1. MgO (Fm-3m), N_{O}–Ga_{Mg} pair, charge -1, spin 1/2, about C4v symmetry, nucleus: Mg with 6 O at 1.97 to 2.12 Å, 4.46 Å from the atom with the most spin: r2SCAN on HSE06 geometries (remark: this charge is never the stable one) quadrupole coupling eQVzz/h of ²⁵Mg -8.48 MHz, net spin on the atom (in its Voronoi cell) 0.011 electrons